Simulation summary

According to r²SCAN, Ni impurity at the Sigma 11 (113) symmetric tilt boundary about [11̄0] in fcc Cu (X_Cu substitutional at the GB, distance to GB plane 1.2 Å, one X atom per 0.85 nm²) (remark: this method missed its lab check) has an E_seg relative to a substitutional site in bulk Cu (negative if bound) of 0.08 eV.